Simulation summary

When the dissociation of adsorbed HCOOH into adsorbed CHOH and O on Mo(110) with 2.3 preadsorbed Cp ligands per nm² (1.75 nm² cell) is calculated with optB88-vdW//rev-vdW-DF2 (remark: the same calculation in rev-vdW-DF2 missed its lab check on clean surfaces' barriers; the barrier may be too high, as the path starts above the reactants' lowest state; any barrier to entering the layer is left out), the apparent activation energy relative to the gas-phase reactant is -1.24 eV.
When a substrate-free brookite-type TiO2 film ((001) orientation, 6 cation layers) (indexed on a 9.2 × 5.4 × 5.1 Å cell, with 2 NH3 taken up on each face per 50 Å² cell) is calculated with r²SCAN on r²SCAN+rVV10 geometries (remark: not checked against measurements; sensitive to the arrangement of H), the absolute electrostatic potential energy difference between the vacuum regions on either side of the slab is 0.01 eV.
We ran PBEsol ΔSCF on r²SCAN+rVV10 geometries on an N atom (in C4H12NOSi; bonded to 2 C and Si; accepting an H bond from O) of the adsorbed product of the step O-SiMe2(NMe2)* + N2O → O-SiMe(NMe2)(OMe)* + N2 (earlier: SiMe2(NMe2)2 binds at O-H and loses NMe2 as HNMe2) on (101) face of alpha-cristobalite SiO2 carrying 4.9 hydroxyls per square nanometre as single silanols (coverage 0.61 per nm²) (remark: not checked against measurements; the product may have lower forms) and found that its N 1s CLS (ref.: N bonded to 2 C and 1 Si in BDMADMS gas) is 1.01 eV.
We ran r²SCAN with HSE06 band edges on a F interstitial defect in wurtzite BeO (space group P63mc) (remark: a lower state may be missing; a further charge may be stable) and found that its most positive stable charge state is 1 e and its lower limit of the stable charge states is -1 e.